{"compound": "β-Si3N4", "space_group": "P63/m", "system": "C on N's site next to Si on N's site, charge +1, spin 1/2, on the N site with 3 Si at a mean 1.73 Å and the N site with 3 Si at a mean 1.73 Å, about C1 symmetry, nucleus: N with 3 Si at 1.69 to 1.75 Å, 3.04 Å from the atom with the most spin", "method": "r²SCAN on HSE06 geometries", "remark": "this charge is never the stable one", "e²Qq/h (¹⁴N) [MHz]": -1.67, "∫(ρ↑ − ρ↓) dV over the atom's Voronoi cell [electrons]": 0.092}
{"compound": "wurtzite GaN", "space_group": "P63mc", "system": "Ir on Ga's site, charge 0, spin 1, about Cs symmetry, nucleus: N with 3 Ga at 1.91 to 1.96 Å and 1 Ir at 2.04 Å, 2.04 Å from the atom with the most spin, mean of 2 alike", "method": "r²SCAN on HSE06 geometries", "e²Qq/h (¹⁴N) [MHz]": 0.79, "∫(ρ↑ − ρ↓) dV over the atom's Voronoi cell [electrons]": 0.153}
{"compound": "BN", "space_group": "F-43m", "system": "Ti on B's site, charge -1, spin 1, about Td symmetry, nucleus: N with 4 B at 1.56 to 1.59 Å, 3.0 Å from the atom with the most spin, mean of 12 alike", "method": "HSE06 hybrid DFT", "remark": "the sign means little, as η is near 1", "e²Qq/h (¹⁴N) [MHz]": 0.22, "asymmetry parameter of the electric-field-gradient (EFG) tensor": 0.95}
{"compound": "wurtzite AlN", "space_group": "P6_3mc", "system": "Ca-Ca pair (Ca_Al–Ca_Al), charge +1, spin 3/2, about C1 symmetry, nucleus: N with 2 Al at 1.85 to 1.86 Å and 2 Ca at 2.22 to 2.28 Å, with the most spin", "method": "r²SCAN on HSE06 geometries", "remark": "the ground state is unsure", "e²Qq/h (¹⁴N) [MHz]": 5.70, "∫(ρ↑ − ρ↓) dV over the atom's Voronoi cell [electrons]": 0.746}